Calculations on a free-standing (111) slab of polar orthorhombic (Pca21) ZrO<sub>2</sub> with 10 cation layers (polar axis c, with 4 H2O taken up on each face and 1 × (H⁺ taken off on the positive face and H⁺ added on the negative face) per 46 Å² cell) with one-shot HSE06 on r2SCAN+rVV10 orbitals and geometries (remark: this method missed its lab check; some molecules are loosely bound and turn easily; sensitive to the arrangement of H; the k-mesh can miss a band edge) yield an ionisation energy (from the bulk band edge, polarization's positive face) of 7.09 eV and an ionisation energy (from the bulk band edge, polarization's negative face) of 6.05 eV. With one-shot HSE06 on r2SCAN+rVV10 orbitals and geometries, we obtain for an unsupported 5-cation-layer HfO<sub>2</sub> (111) slab cleaved from the cubic Fm-3m phase (at +1.5% biaxial strain, bare, held to its symmetry) (remark: not checked against measurements; keeps its phase only while its symmetry is held; the k-mesh can miss a band edge) an ionisation energy (mean of both faces) of 7.78 eV, an electron affinity (mean of both faces) of 2.15 eV and a computed band gap (counting any surface states) of 5.62 eV. With one-shot HSE06 on r2SCAN+rVV10 orbitals and geometries, we obtain for a free-standing (011) slab of polar orthorhombic (Pca21) Hf<sub>0.5</sub>Zr<sub>0.5</sub>O<sub>2</sub> with 12 cation layers (polar axis c, Hf and Zr in alternate planes, with 3 H2O taken up on each face and 1 × (H⁺ taken off on the positive face and H⁺ added on the negative face) per 37 Å² cell) (remark: not checked against measurements; some molecules are loosely bound and turn easily; sensitive to the arrangement of H; the k-mesh can miss a band edge) an ionisation energy (polarization's positive face) of 7.22 eV, an ionisation energy (polarization's negative face) of 7.19 eV, an electron affinity (polarization's positive face) of 1.57 eV, an electron affinity (polarization's negative face) of 1.54 eV and a computed band gap (counting any surface states) of 5.65 eV. With HSE06 on r2SCAN+rVV10 geometries, we obtain for a (110)-cut slab of alpha-PbO<sub>2</sub>-type TiO<sub>2</sub> (Pbcn) with 2 cationic layers and vacuum on both sides (indexed on a 4.5 × 5.5 × 4.9 Å cell, bare) (remark: not checked against measurements; the k-mesh can miss a band edge) an ionisation energy (mean of both faces) of 8.58 eV, an electron affinity (mean of both faces) of 4.08 eV and a computed band gap (counting any surface states) of 4.50 eV.